Calculated properties

MnGa2MoO8 (Cmmm, no. 65) by HSE06 hybrid DFT -> calculated direct band gap 1.85 eV
In7Sn5Bi (Cm) by r2SCAN meta-GGA -> bulk resistivity times mean free path along the axis where the product is largest 26.0 ×10⁻¹⁶ Ω m²
ScPdAgGa (F-43m, no. 216) by r2SCAN meta-GGA -> unscreened plasma frequency 4.99 eV, vF,rms 5.73 ×10⁵ m/s, resistivity–mean free path product (ρλ) 11.9 ×10⁻¹⁶ Ω m²
ZrVRu2 (Fm-3m) by r2SCAN meta-GGA -> density of states at the Fermi level 0.55 per eV per atom
C18H17NO4 (P21, no. 4) by r2SCAN+rVV10 -> carbon 2p occupation number per atom 2.7, DOS-weighted average of E − E_VBM over occupied C 2p states -4.94 eV, hydrogen 1s occupation number per atom 0.7, DOS-weighted average of E − E_VBM over occupied H 1s states -5.53 eV, oxygen 2p occupation number per atom 4.4, DOS-weighted average of E − E_VBM over occupied O 2p states -4.24 eV
Ru2HfGe (Fm-3m, no. 225) by r2SCAN meta-GGA -> electronic density of states N(EF) with SO coupling 0.013 per eV per atom
Ac2FeCrO6 (P4/mmm, no. 123) by r2SCAN+U -> actinium 5f occupation number per atom 0.4, DOS-weighted average of E − E_VBM over occupied Ac 5f states -3.17 eV, oxygen 2p occupation number per atom 4.9, DOS-weighted average of E − E_VBM over occupied O 2p states -3.11 eV
CaHfNi10 (Pmmm) by r2SCAN meta-GGA -> mean atomic volume 12.9 Å^3/atom